Simulation summary

Calculations on RbAsF₆ [R-3] with PBE yield a cell volume per atom of 18.0 Å³/atom.
With PBEsol, we obtain for WCuBa₂O₆ [I4/mmm] a theoretical density of 7.751 g/cm3, a mean nearest-neighbour (NN) spacing of 2.101 Å, a lattice parameter along the a axis of 5.524 Å, a lattice constant c of 8.678 Å and a Cu-site bond length averaged over the 6 nearest neighbours of 2.122 Å.
With r2SCAN, we obtain for CdZn4S5 [P3m1] (-2% biaxial strain in the (0001) plane) a (0001) out-of-plane strain of 1.257 %.
With PBEsol, we obtain for hexagonal close-packed Cd a c-axis resistivity–mean free path product of 10.63 10⁻¹⁶ Ω m².
Calculations on Ti₂Nb₂CN₃ [Cmmm] (-1.5% uniaxial strain parallel to [001]) with PBE yield a theoretical bandgap energy of 0.00 eV.
With r²SCAN+rVV10, we obtain for B2 CdCa [Pm-3m] an average DOS within approximately ±0.4 eV of the Fermi level of 0.608 states/eV per atom.
Calculations on Ca2BiTaO6 [Pmm2] with rVV10 (remark: doubtful) yield a reciprocal of the direction-averaged inverse hole effective mass of 1.223 m_0.
With PBEsol, we obtain for NbTaO₅ [C2/m] (pressurized to 1.5 GPa) a theoretical bandgap energy of 1.85 eV.